Computed values

* gaseous GaCl⁻, doublet, anion of: gallium monochloride: ωB97X-D3(BJ) Hirshfeld charge on the Ga atom -0.50 e, Hirshfeld charge on the Cl atom -0.50 e, Hirshfeld spin population on the Ga atom 0.94, Hirshfeld spin population on the Cl atom 0.06
* gaseous GaH2(OH), name: dihydrido(hydroxo)gallium: ωB97X-D3(BJ) Hirshfeld charge on the Ga atom 0.48 e, Hirshfeld charge on each lone H on the central Ga -0.11 e, Hirshfeld charge on the hydroxo ligand -0.25 e
* gaseous GaMe2(NSi2H6)⁻, doublet, anion of: (disilylamido)dimethylgallium: ωB97X-D3(BJ) Hirshfeld charge on the Ga atom 0.15 e, Hirshfeld charge on each methyl ligand -0.29 e, Hirshfeld charge on the disilylamido ligand -0.57 e, Hirshfeld spin population on the Ga atom 0.69, Hirshfeld spin population on each methyl ligand 0.1, Hirshfeld spin population on the disilylamido ligand 0.11
* gaseous Ga(SH)3, name: tris(sulfanyl)gallium: ωB97X-D3(BJ) Hirshfeld charge on the Ga atom 0.38 e, Hirshfeld charge on each sulfanyl ligand -0.13 e
* gaseous GaMe2(StBu), name: (tert-butanethiolato)dimethylgallium: ωB97X-D3(BJ) Hirshfeld charge on the Ga atom 0.46 e, Hirshfeld charge on each methyl ligand -0.15 e, Hirshfeld charge on the tert-butanethiolato ligand -0.16 e
* gaseous GaMe3(OMe2)⁺, doublet, cation of: (dimethyl ether)trimethylgallium: ωB97X-D3(BJ) Hirshfeld charge on the Ga atom 0.54 e, least positive Hirshfeld charge on one methyl ligand -0.06 e, most positive Hirshfeld charge on one methyl ligand 0.21 e, Hirshfeld charge on the dimethyl ether ligand 0.36 e, Hirshfeld spin population on the Ga atom 0.12, lowest Hirshfeld spin population on one methyl ligand 0.05
* gaseous GaMe2(iPr)⁻, doublet, anion of: isopropyldimethylgallium: ωB97X-D3(BJ) (remark: the ion is at best metastable) Hirshfeld charge on the Ga atom 0.07 e, Hirshfeld charge on each methyl ligand -0.34 e, Hirshfeld charge on the isopropyl ligand -0.39 e, Hirshfeld spin population on the Ga atom 0.70, Hirshfeld spin population on each methyl ligand 0.09, Hirshfeld spin population on the isopropyl ligand 0.12
* gaseous Ga(NHMe)3⁻, doublet, anion of: tris(methylamido)gallium: ωB97X-D3(BJ) (remark: the ion is at best metastable) Hirshfeld charge on the Ga atom 0.12 e, Hirshfeld charge on each methylamido ligand -0.38 e, Hirshfeld spin population on the Ga atom 0.66, Hirshfeld spin population on each methylamido ligand 0.12